Cu monomer at an A step (square microfacet) on Hf(0001) by transition-state theory on r²SCAN+rVV10 with PBEsol's prefactor (remark: this method missed its lab check on barriers; the slab's magnetism may be an artefact; only a scale, as the barrier is under 3 kT) -> per-path rate constant for adatom hopping on the terrace at 250 °C 9.9e+10 s⁻¹, per-path rate constant for adatom hopping on the terrace at 400 °C 1.9e+11 s⁻¹
isolated Al adatom at an Ag-alloyed B-type step edge on Al(111) (Ag in alternate edge sites) by transition-state theory on PBEsol with r²SCAN+rVV10's prefactor (remark: the same calculation in r2SCAN+rVV10 missed its lab check on barriers; the adatom is metastable, as it's lower once it enters or rearranges the surface; the added element's arrangement is assumed; only a scale, as the barrier is under 3 kT) -> per-path rate constant for adatom hopping on the terrace at 250 °C 1.1e+11 s⁻¹, per-path rate constant for adatom hopping on the terrace at 400 °C 2.2e+11 s⁻¹
isolated Au adatom at the B-type step (triangular microfacet) on Rh(111) by transition-state theory on RPBE with PBEsol's prefactor (remark: the same calculation in r2SCAN+rVV10 missed its lab check on barriers) -> per-path rate constant for adatom hopping on the terrace at 25 °C 1.4e+10 s⁻¹, per-path rate constant for adatom hopping on the terrace at 100 °C 3.4e+10 s⁻¹
a single Cu adatom at a close-packed step, with Co in every second site of its edge, of Cu(100) by transition-state theory on r²SCAN+rVV10 with PBEsol's prefactor (remark: this method missed its lab check on barriers; the added element's arrangement is assumed) -> per-path rate constant for adatom hopping on the terrace at 25 °C 100 s⁻¹, per-path rate constant for adatom hopping on the terrace at 100 °C 13000 s⁻¹, per-path rate constant for adatom hopping on the terrace at 250 °C 3.5e+06 s⁻¹, per-path rate constant for adatom hopping on the terrace at 400 °C 7.8e+07 s⁻¹
isolated Fe adatom at a close-packed step edge of W(110) by transition-state theory on RPBE with r²SCAN+rVV10's prefactor (remark: the same calculation in r2SCAN+rVV10 missed its lab check on barriers) -> per-path rate constant for adatom hopping on the terrace at 25 °C 3200 s⁻¹, per-path rate constant for adatom hopping on the terrace at 100 °C 180000 s⁻¹, per-path rate constant for adatom hopping on the terrace at 250 °C 1.7e+07 s⁻¹, per-path rate constant for adatom hopping on the terrace at 400 °C 2.2e+08 s⁻¹
a single Fe adatom at a B step (with a triangular microfacet) of Pd(111) by transition-state theory on r²SCAN+rVV10 with PBEsol's prefactor (remark: this method missed its lab check on barriers; the adatom is metastable, as it's lower once it enters or rearranges the surface; the slab's magnetism may be an artefact) -> per-path rate constant for adatom hopping on the terrace at 25 °C 2e+10 s⁻¹, per-path rate constant for adatom hopping on the terrace at 100 °C 5.5e+10 s⁻¹